Q: What does WC give for FeNbO₄ [Cmcm, #63]?
A: The computed VBM–CBM gap is 0.00 eV.
In the lab, FeNbO4 (phase not stated) shows an optical gap of 2.05 eV (indirect, photoelectrolysis quantum efficiency).

Q: What does DFT-LDA give for ordered Sn₀.₅Ge₀.₅OSe [Cmmm, #65]?
A: The computed VBM–CBM gap is 0.00 eV.

Task: estimate the HSE06@PBE result for HfGeSi₂O₈ [C2/m, #12].
Answer: computed VBM–CBM gap 5.20 eV

Task: estimate the HSE03 result for TiSn₂SSe₅ [P3m1, #156] (-1.5% [11-20] uniaxial strain).
Answer: computed VBM–CBM gap 0.41 eV

Q: What does HSE06 hybrid DFT give for PtTiMo₂Te₈ [Pmm2, #25]?
A: The computed VBM–CBM gap is 0.00 eV.

Q: What does DFT (PBEsol) give for Sc2YAlO6 [P-6m2]?
A: The computed VBM–CBM gap is 3.45 eV.

Q: What does DFT (PBE) give for a sheet of Zr2SSe3?
A: The computed VBM–CBM gap is 0.88 eV.

Task: estimate the GW (G₀W₀@PBE) result for ordered Si₀.₅Ge₀.₅ [R-3m, #166].
Answer: computed VBM–CBM gap 0.93 eV
As measured, Si0.5Ge0.5 (alloy, amorphous) has an optical gap of 1.45 eV (film, hydrogenated a-Si,Ge:H, about 50 at.% Ge, glow discharge, Tauc plot).

Q: What does GFN1-xTB (tight binding) give for W₃ZrS₄Se₄ [P-6m2, #187] (+2.4% biaxial (0001) strain at constant perpendicular cell length) (remark: doubtful: it relaxed to a cell whose proportions differ from the given one's by over 8%)?
A: The computed VBM–CBM gap is 0.19 eV.

Q: What does DFT (PBE) give for Na₂ZnS₂ [Ibam, #72]?
A: The computed VBM–CBM gap is 2.37 eV.

Q: What does DFT (PBE) give for PbCdSSe [R3m, #160]?
A: The computed VBM–CBM gap is 1.22 eV.

Q: What does DFT (PBE) give for a sheet of CuClBr?
A: The computed VBM–CBM gap is 0.00 eV.

Q: What does r2SCAN meta-GGA give for ordered Ta₀.₂Nb₀.₈N [P-6m2, #187] ((11-20) plane strained biaxially by +1.2%)?
A: The computed VBM–CBM gap is 0.00 eV.

Task: estimate the HSE06@PBE result for PbCl2-type BaBr₂.
Answer: computed VBM–CBM gap 5.34 eV

Task: estimate the DFT (PBE) result for LaLuV₂O₈ [I-4m2, #119].
Answer: computed VBM–CBM gap 2.89 eV

Task: estimate the DFT (PBE) result for SiGeCO₆ [P2, #3].
Answer: computed VBM–CBM gap 4.23 eV